First-principles data

According to GGA-PBE, BaSrHfTiO6 [Pmm2] (remark: doubtful: the cell and its end members may not have kept one structure) has an excess enthalpy over a mechanical mixture of P4mm BaSrTi2O6 and P4mm BaSrHf2O6 of 2.900 meV/atom.